Computed values

| Crystal | Symmetry | Method | Remark | Result |
|---|---|---|---|---|
| LiAc$_{2}$TcO$_{6}$ | P2$_{1}$/c | HSE06 | - | calculated lowest direct bandgap 1.66 eV |
| perovskite-type LaRh$_{3}$B | - | r2SCAN | - | intensity reflection coefficient at 450 nm 52 %; intensity reflection coefficient at 550 nm 53 %; intensity reflection coefficient at 633 nm 55 %; intensity reflection coefficient at 650 nm 55 % |
| YAsP$_{4}$ | P2$_{1}$/m | r2SCAN | - | energy spacing of the two uppermost valence bands 0.11 eV |
| MnFe$_{4}$SiB$_{2}$ | I4/mcm | r2SCAN | metallic, and in good metals electrons carry most of the heat | ratio of bulk modulus to shear modulus 1.62; longitudinal wave speed c$_{L}$ 7.39 km/s; transverse speed of sound 4.30 km/s; average acoustic velocity 4.77 km/s; Debye temperature θ$_{D}$ 662 K; minimal lattice thermal conductivity (k$_{min}$) 1.9 W m-1 K-1 |
| Y$_{8}$BiSb$_{3}$Te$_{4}$ | R$\bar{3}$m | r2SCAN+rVV10 | metallic, and in good metals electrons carry most of the heat | ratio of bulk modulus to shear modulus 1.71; longitudinal wave speed c$_{L}$ 4.29 km/s; transverse speed of sound 2.46 km/s; average acoustic velocity 2.73 km/s; Debye temperature θ$_{D}$ 263 K; minimal lattice thermal conductivity (k$_{min}$) 0.54 W m-1 K-1 |
| CsAgCdTe$_{2}$ | I$\bar{4}$m2 | r2SCAN+rVV10 | - | effective mass of electrons 0.21 m₀ |
| CaIn$_{2}$Te$_{4}$ | I422 | r2SCAN+rVV10 | - | mean Bader charge on calcium atoms 1.53 e; mean Bader charge on indium atoms 0.80 e; mean Bader charge on tellurium atoms -0.78 e |
| La$_{2}$Pd$_{6}$Ge | R$\bar{3}$m | r2SCAN | - | elastic constant C$_{11}$ 173 GPa; elastic constant C$_{12}$ 85.8 GPa; elastic constant C$_{13}$ 102 GPa; elastic constant C$_{33}$ 168 GPa; elastic constant C$_{44}$ 31.5 GPa; elastic constant C$_{14}$ -0.6 GPa |
| LaCo$_{2}$Ga$_{2}$ | P4/nmm | r2SCAN | - | first-neighbor distance r(Co–Ga) 2.40 angstrom; first-neighbor distance r(La–Co) 3.20 angstrom |
| C$_{13}$H$_{11}$NOS | P2$_{1}$ | r2SCAN+rVV10 | - | EFG V$_{zz}$ (O) -13.6 ×10²¹ V/m²; asymmetry parameter η of the O EFG tensor 0.36; O quadrupolar coupling constant C$_{Q}$ (absolute value) 8.42 MHz; highest O NQR frequency 2.47 MHz; EFG V$_{zz}$ (N) -5.92 ×10²¹ V/m²; asymmetry parameter η of the N EFG tensor 0.34 |
| Sn3GeO5 | P21 | GW (G0W0@r2SCAN) | - | calculated lowest direct bandgap 3.23 eV; quasiparticle weight at the valence band maximum 0.78; renormalisation factor Z at the conduction-band minimum 0.80; calculated E$_{g}$ (with SOC) 2.89 eV; calculated spin-orbit-corrected direct band-gap energy 3.20 eV |
| V$_{3}$Mn$_{2}$Fe | P4/mmm | r2SCAN | - | EFG V$_{zz}$ (Mn) 0.11 ×10²¹ V/m²; asymmetry parameter η of the Mn EFG tensor 0.00; Mn quadrupolar coupling constant C$_{Q}$ (absolute value) 0.898 MHz; highest Mn NQR frequency 0.269 MHz; EFG V$_{zz}$ (Fe) 0.00 ×10²¹ V/m² |
| MgZn$_{2}$Al$_{2}$ | I4/mmm | r2SCAN | - | volume per atom 17.5 A^3/atom |
| AgInAl$_{4}$Te$_{8}$ | C2 | r2SCAN+rVV10 | - | first-neighbor distance r(Al–Te) 2.58 angstrom; first-neighbor distance r(Ag–Te) 2.77 angstrom; first-neighbor distance r(In–Te) 2.82 angstrom |
| Pd$_{2}$PtZn$_{3}$ | P4/mmm | r2SCAN | - | DOS at the Fermi level (SOC included) 0.19 per eV per atom |
| YCo$_{12}$B$_{6}$ | R$\bar{3}$m | r2SCAN | - | electronic density of states at the Fermi level N(E$_{F}$) 0.58 per eV per atom |
| Ru$_{2}$Ge | Pnma | r2SCAN | - | elastic constant C$_{11}$ 341 GPa; elastic constant C$_{12}$ 184 GPa; elastic constant C$_{13}$ 177 GPa; elastic constant C$_{22}$ 401 GPa; elastic constant C$_{23}$ 211 GPa; elastic constant C$_{33}$ 425 GPa |
| Sc$_{5}$Rh$_{4}$Si$_{6}$ | Immm | r2SCAN | - | Re(ε) at 633 nm 7.6; imaginary relative permittivity (2nk) at 633 nm 14 |
| Ba$_{2}$HgSbP | P2$_{1}$/m | r2SCAN+rVV10 | - | calculated lowest direct bandgap 0.47 eV; calculated E$_{g}$ (with SOC) 0.39 eV |
| CaBi$_{2}$ScO$_{6}$ | R3 | r2SCAN with spin–orbit coupling | - | magnetocrystalline anisotropy constant 0.19 MJ/m³; magnetic anisotropy energy (MAE) 0.024 meV per magnetic atom; spin magnetisation 0.08 T |
| ScPd$_{5}$ | P$\bar{6}$2m | r2SCAN | - | d$_{NN}$(Pd–Pd) 2.77 angstrom; first-neighbor distance r(Sc–Pd) 2.81 angstrom |
| Hg2VO3(PO4) | Cm | r2SCAN | - | hull distance 13 meV atom⁻¹; atomization energy per atom 4.36 eV atom⁻¹; theoretical density 6.47 g/cm^3; energy of formation including the spin-orbit interaction -1.725 eV atom⁻¹ |
| Nd$_{2}$CoGe$_{2}$ | C2/m | r2SCAN | - | elastic shear modulus 48.1 GPa; Young's modulus 117 GPa; Poisson ratio (ν) 0.22; theoretical density 7.47 g/cm^3; incompressibility K 68.6 GPa; A$_{U}$ 0.48 |
| NbBi$_{2}$ | I4/mcm | r2SCAN+rVV10 | - | plasma energy 3.66 eV; root-mean-square Fermi velocity 4.38 ×10⁵ m/s; electrical resistivity times electron MFP 17.5 ×10⁻¹⁶ Ω m²; minimum unscreened plasma frequency 2.98 eV; largest intraband plasma frequency 4.74 eV; product of resistivity and electron mean free path along the most favourable axis 11.1 ×10⁻¹⁶ Ω m² |